{"formula": "PbCdTe2", "sg": "R-3m", "case": "(11-20) surface, 11.2 Å film", "xc": "PET-OMat-S (machine-learned potential)", "specific surface energy [J/m2]": 0.25}
{"formula": "(111)-oriented antifluorite Li₂Se surface", "case": "10.3-Å-thick slab", "xc": "GGA-PBE", "remark": "doubtful: it includes the strain energy of another functional's geometry", "specific surface energy [J/m2]": 0.28}
{"formula": "(311)-oriented SrB₆ surface", "sg": "No. 221", "case": "6.3-Å-thick slab", "xc": "GGA-PBEsol", "specific surface energy [J/m2]": 2.58}
{"formula": "(110)-oriented Mg₃ZnO₄ surface", "sg": "No. 123", "case": "8.5-Å-thick slab", "xc": "CHGNet 0.3.0 (machine-learned potential)", "specific surface energy [J/m2]": 0.73}
{"formula": "(100)-oriented HfTiMo₂Si₄ surface", "sg": "No. 12", "case": "18.8-Å-thick slab", "xc": "optB88-vdW", "remark": "doubtful: it includes the strain energy of another functional's geometry", "specific surface energy [J/m2]": 2.24}
{"formula": "(101̄0)-oriented wurtzite ZnO surface", "sg": "No. 186", "case": "5.6-Å-thick slab", "xc": "PBE+D3(BJ)+U", "remark": "doubtful: it includes the strain energy of another functional's geometry", "specific surface energy [J/m2]": 1.14}
{"formula": "HfSi4C5", "sg": "I-4", "case": "(100) surface, 3.5 Å film", "xc": "GGA-PBEsol", "specific surface energy [J/m2]": 2.67}
{"formula": "(100)-oriented TiSi surface", "sg": "No. 65", "case": "7.3-Å-thick slab", "xc": "DFT-LDA", "remark": "doubtful: it includes the strain energy of another functional's geometry", "specific surface energy [J/m2]": 1.96}
{"formula": "(101̄0)-oriented MgZnO₂ surface", "sg": "No. 166", "case": "3.5-Å-thick slab", "xc": "GGA-PBE", "specific surface energy [J/m2]": 1.40}
{"formula": "(112̄0)-oriented Sc₂CuGeN₄ surface", "sg": "No. 187", "case": "5.1-Å-thick slab", "xc": "PET-OMAD-S (machine-learned potential)", "specific surface energy [J/m2]": 1.20}
{"formula": "orthorhombic tridymite (SiO₂)", "sg": "No. 20", "case": "(110) surface plane, 13.1-Å-thick slab", "xc": "r²SCAN+rVV10", "remark": "doubtful: it includes the strain energy of another functional's geometry", "specific surface energy [J/m2]": 2.04, "expt.": "SiO2 (phase not stated): mean surface energy 0.287 J/m² (surface free energy in vacuo)"}
{"formula": "(100)-oriented TaNbAsP surface", "sg": "No. 44", "case": "10.1-Å-thick slab", "xc": "GGA-PBE", "remark": "doubtful: it includes the strain energy of another functional's geometry", "specific surface energy [J/m2]": 2.38}
{"formula": "TiGeSi", "sg": "Fdd2", "case": "(010) surface, 8.6 Å film", "xc": "DFT-LDA", "specific surface energy [J/m2]": 2.07}
{"formula": "(100)-oriented Au₃CuSn₄ surface", "sg": "No. 12", "case": "16.1-Å-thick slab", "xc": "r²SCAN", "remark": "doubtful: it includes the strain energy of another functional's geometry", "specific surface energy [J/m2]": 0.91}
{"formula": "(100)-oriented NiAl₅ surface", "sg": "No. 65", "case": "5.9-Å-thick slab", "xc": "SevenNet-0 (machine-learned potential)", "specific surface energy [J/m2]": 0.57}
{"formula": "(110)-oriented fcc Pd surface", "case": "8.2-Å-thick slab", "xc": "LDA (VWN)", "remark": "doubtful: it includes the strain energy of another functional's geometry", "specific surface energy [J/m2]": 2.26, "expt.": "Pd (fcc, Fm-3m): mean surface energy 2.1 J/m²"}
{"formula": "(112̄0)-oriented LaYAl₆ surface", "sg": "No. 187", "case": "16.1-Å-thick slab", "xc": "GGA-PBE", "remark": "doubtful: it includes the strain energy of another functional's geometry", "specific surface energy [J/m2]": 1.24}
{"formula": "(112̄0)-oriented Sc₂V surface", "sg": "No. 187", "case": "9.4-Å-thick slab", "xc": "PET-OMat-S (machine-learned potential)", "specific surface energy [J/m2]": 1.18}
{"formula": "(110)-oriented zincblende BAs surface", "case": "15.3-Å-thick slab", "xc": "PET-OMat-S+D3(BJ) (machine-learned potential)", "specific surface energy [J/m2]": 1.91}
{"formula": "(0001)-oriented α-quartz GeO₂ surface", "sg": "No. 154", "case": "5.7-Å-thick slab", "xc": "PET-OMAD-S+D3(BJ) (machine-learned potential)", "specific surface energy [J/m2]": 1.93}
{"formula": "(010)-oriented HfMoAs₄ surface", "sg": "No. 8", "case": "6.7-Å-thick slab", "xc": "RPBE", "remark": "doubtful: it includes the strain energy of another functional's geometry", "specific surface energy [J/m2]": 1.28}
{"formula": "(100)-oriented InBiGaAlSb₄ surface", "sg": "No. 82", "case": "6.4-Å-thick slab", "xc": "r²SCAN", "remark": "doubtful: it includes the strain energy of another functional's geometry", "specific surface energy [J/m2]": 0.29}
{"formula": "(100)-oriented tetragonal ZrO₂ surface", "case": "3.6-Å-thick slab", "xc": "GGA-PBE", "remark": "doubtful: it includes the strain energy of another functional's geometry", "specific surface energy [J/m2]": 0.76, "expt.": "ZrO2 (tetragonal, P42/nmc): mean surface energy 0.9 J/m² (powder, nanostructure, surface enthalpy, nanocrystalline, area from XRD crystallite size, oxide melt solution calorimetry)"}
{"formula": "(112̄0)-oriented PtPdSi₄ surface", "sg": "No. 166", "case": "6.5-Å-thick slab", "xc": "PET-OMat-S (machine-learned potential)", "specific surface energy [J/m2]": 0.93}
{"formula": "(110)-oriented RuCoSi₂ surface", "sg": "No. 123", "case": "6.1-Å-thick slab", "xc": "SevenNet-0 (machine-learned potential)", "specific surface energy [J/m2]": 0.80}
{"formula": "(010)-oriented Bi₄AsTe₄I surface", "sg": "No. 12", "case": "4.3-Å-thick slab", "xc": "GGA-PBE", "specific surface energy [J/m2]": 0.18}
{"formula": "HfTiN2", "sg": "P4/mmm", "case": "(110) surface, 4.3 Å film", "xc": "GGA-PBE", "remark": "doubtful: it includes the strain energy of another functional's geometry", "specific surface energy [J/m2]": 1.37}
{"formula": "(100)-oriented TaW surface", "sg": "No. 65", "case": "11.1-Å-thick slab", "xc": "r²SCAN", "specific surface energy [J/m2]": 3.73}
{"formula": "orthorhombic PtSi", "sg": "Pnma", "case": "(001) surface, 15.0 Å film", "xc": "GGA-PBE", "specific surface energy [J/m2]": 1.45}
{"formula": "(001)-oriented HfPdSi surface", "sg": "No. 62", "case": "15.0-Å-thick slab", "xc": "PET-MAD-S 1.6 (machine-learned potential)", "specific surface energy [J/m2]": 2.54}
{"formula": "(001)-oriented NaCl-type ScP surface", "case": "8.0-Å-thick slab", "xc": "MACE-MPA-0 (machine-learned potential)", "specific surface energy [J/m2]": 0.88}
{"formula": "(100)-oriented PdNiGe₂ surface", "sg": "No. 31", "case": "3.6-Å-thick slab", "xc": "GGA-PBE", "specific surface energy [J/m2]": 1.01}